- Zr3Si3N8 [C2, No. 5], P = 12 GPa: HSE06@PBE calculated band gap 2.74 eV
- GaBiO3 [R-3, No. 148]: SevenNet-0+D3(BJ) (machine-learned potential) (remark: doubtful: it relaxed to a cell whose proportions differ from the given one's by over 8%) shear modulus (Hill average) 35.00 GPa, Young's modulus (Hill average) 93.46 GPa, elastic constant C11 206.0 GPa, elastic constant C12 111.3 GPa, elastic constant C13 85.35 GPa, elastic constant C33 74.24 GPa
- siderite (FeCO3) [R-3c, No. 167], at the lattice parameters of MnCO3: r²SCAN+rVV10 net magnetic moment 0.00 μB per atom
- SnSi3C4 [P3m1, No. 156]: DFT (PBE) shear modulus (Hill average) 144.0 GPa, Young's modulus (Hill average) 341.9 GPa, elastic constant C11 389.4 GPa, elastic constant C12 91.67 GPa, elastic constant C13 55.16 GPa